a Ge dangling bond (backed by two Ge and one O) with As in place of the Ge near the interface of GeO2 on Ge(001) (0.8 Å into the Ge from interface 1) was studied in HSE06 hybrid DFT (remark: one site in one model; shallow levels aren't counted), where its equilibrium charge state for any Fermi level position in the Ge gap equals 0.00 e.